Calculated properties

| Compound | Symmetry | Functional | Remark | Formation energy [eV/atom] |
|---|---|---|---|---|
| CrMoPt8 | P4/m, tetragonal | BEEF-vdW | doubtful: the cell isn't fully relaxed | -0.18 |